{"formula": "MgSnBi₂ intermetallic", "sg": "#122", "case": "substitutional Pb impurity at the Sn site (Pb_Sn), 25% Pb doping", "xc": "TPSSh", "calculated largest gap near EF [eV]": 0.304, "calculated ε(lowest unoccupied) − ε(highest occupied) [eV]": 0.304}
{"formula": "Na6CdGe2", "sg": "C2/m", "xc": "r²SCAN+SOC", "volume per atom [Å^3/atom]": 26.1}
{"formula": "Ag₅Al₂ intermetallic", "sg": "#166", "case": "(0001) facet, 15.8-Å-thick slab", "xc": "optB88-vdW", "remark": "doubtful", "electron work function [eV]": 4.76}
{"formula": "strontium osmium oxide (SrOsO₃)", "sg": "#12", "case": "(001) facet, 4.1-Å-thick slab", "xc": "DFT-LDA", "IP [eV]": 4.02}